Computed values

We ran rev-vdW-DF2 on surface decomposition of SiH2Br* to SiH2* + Br* on the Si termination of Mo5Si3(110) and found that its stretched Si-Br bond length in the TS geometry (bond breaking) is 2.73 Å, its TS imaginary mode frequency with a frozen slab (absolute value) is 90 1/cm, its Bader charge on the adsorbate in the transition state (net) is -0.45 e and its ΔZPE‡ (forward) is -0.03 eV.